Computed values

[r²SCAN and r²SCAN+rVV10] AuIn5Te8 [C2, monoclinic]: highest infrared-active longitudinal optical mode frequency = 188 cm-1
[r²SCAN+U] Co(VO)2(PO4)2 [P21/c], at 300 K: a-axis phonon thermal conductivity κph = 4.9 W m-1 K-1, lattice thermal conductivity along the b axis = 4.7 W m-1 K-1, κ_lat (c axis) = 3.6 W m-1 K-1
[r²SCAN+SOC] InScTe3 [Cmc21, orthorhombic], holes (remark: The undoped crystal's own electrons and holes change the coefficient by 10 μV/K or more up to 10¹⁸ per cm³ at 600 K and up to 10¹⁹ at 900 K, and the second set's often at heavier doping and lower temperature too. Those values hang on the gap, and on giving electrons and holes the same relaxation time. r2SCAN usually makes a gap too narrow. HSE06 gives these bands a gap of 0.86 eV): maximum PF/τ at 300 K with a Seebeck coefficient of at least 100 μV/K in magnitude = 2.4 ×10¹⁰ W/(m K² s)
[r²SCAN+SOC] F4O5Sr3Ti2 [I4/mmm, tetragonal], conduction-band electrons: thermopower at 300 K for a doping level of 1e+18 cm⁻³ = -499 μV K⁻¹, thermopower at 300 K for a doping level of 1e+19 cm⁻³ = -302 μV K⁻¹, thermopower at 300 K for a doping level of 1e+20 cm⁻³ = -127 μV K⁻¹, thermopower at 300 K for a doping level of 1e+21 cm⁻³ = -103 μV K⁻¹
[r²SCAN] B6GdH24K3 [P21/c, monoclinic]: potassium phonon band centre = 88 cm-1, gadolinium phonon band centre = 99 cm-1, boron phonon band centre = 563 cm-1, hydrogen phonon band centre = 1301 cm-1
[r²SCAN] Cu2S4ZnZr [I-42m, tetragonal]: electronic contribution to the dielectric constant = 8.14, lattice contribution to the static dielectric constant = 3.03, real part of the refractive index = 2.85, birefringence magnitude = 0.101, normal-incidence reflectance below the band gap = 0.231, electronic polarizability αe = 26.7 Å³ per formula unit
[r²SCAN] CN6Si4Y2 [P21/c, monoclinic], T/K = 600: Λ_median of heat-carrying phonons = 1.9 nm, median group velocity of heat-carrying phonons = 2.4 km s⁻¹, κ-weighted median phonon relaxation time = 0.91 ps
[PBEsol on HSE06 bands] wurtzite-derived Mg2N3P, holes: conductivity effective mass along a at 300 K = 1.4 mₑ, m*_cond ∥ b at T = 300 K = 1.9 mₑ, c-axis conductivity mass at 300 K = 0.94 mₑ